DFT results

formula	method	remark	result
B–O bond scission of BO* to B* + O* over Mo(110)	harmonic transition-state theory on r2SCAN+rVV10//rev-vdW-DF2	the same calculation in rev-vdW-DF2 missed its lab check on barriers	log10 of the forward rate constant in s⁻¹ (200 °C) 1.8; log10 of the forward rate constant in s⁻¹ (300 °C) 3.7; log10 of the forward rate constant in s⁻¹ (400 °C) 5.1; log10 of the backward rate constant in s⁻¹ (300 °C, per site at unit coverages) 0.9
BHCl₂* dissociation to BHCl* + Cl* at the (0001) surface of ruthenium	harmonic transition-state theory on r2SCAN+rVV10//rev-vdW-DF2	the same calculation in rev-vdW-DF2 missed its lab check on barriers	log10 of the forward rate constant in s⁻¹ (200 °C) 12.2; log10 of the forward rate constant in s⁻¹ (300 °C) 12.3; log10 of the forward rate constant in s⁻¹ (400 °C) 12.4; log10 of the backward rate constant in s⁻¹ (300 °C, per site at unit coverages) 4.7; log10 of the reaction probability per collision from the gas (300 °C) 0.0